Simulation summary

pseudomorphic Co on Ru(0001) (2 monolayers) was studied in r²SCAN+rVV10, where its work function equals 4.46 eV, its nearest-neighbour distance between first-layer atoms and substrate Ru atoms equals 2.59 Å, its atoms-in-molecules (AIM) charge per atom of the first layer equals 0.10 e, its layer-resolved Hirshfeld spin moment per atom of the top layer, absolute value equals 1.96 μ_B and its εd − EF (top layer) equals -1.75 eV.
the reaction TiCpCl2* → TiCpCl* + Cl* on Al-terminated Al3Ti(110) was studied in RPBE//rev-vdW-DF2 (remark: this method puts whole depositions too far uphill), where its reaction energy relative to isolated adsorbed species, without coadsorbate interactions equals 0.15 eV.
an extra Al atom in amorphous InGaZnO4 (charge +3, Fermi level at mid-gap, mean over cells' lowest sites) was studied in PBEsol on r²SCAN geometries (remark: not checked against measurements; a learned potential made the glass), where its insertion energy relative to bulk Al equals -6.59 eV and its solution energy relative to an isolated Al atom equals -10.40 eV.
Within transition-state theory on ωB97M-V//r²SCAN+rVV10, the reaction [C2H3O2]* + Hf(NO3)4 → NO3* + [C2H3O2]Hf(NO3)3 at a full inhibitor layer of acetic acid (bound by AcOH + OH* → C2H3O2* + H2O; 3.4 per nm²), less one molecule per cell, on amorphous SiO2 with 4.1 OH per nm² (1.45 nm² cell, gas at 10 Pa) (remark: not checked against measurements; one patch of a glass that a learned potential made; the slab has a lower form; with estimated vibrations) is found to have a common logarithm of the net per-site reaction rate in s⁻¹ at 150 °C, competition from other reactions ignored of -11.2, a common logarithm of the net per-site reaction rate in s⁻¹ at 250 °C, competition from other reactions ignored of -8.2 and a common logarithm of the net per-site reaction rate in s⁻¹ at 350 °C, competition from other reactions ignored of -7.3.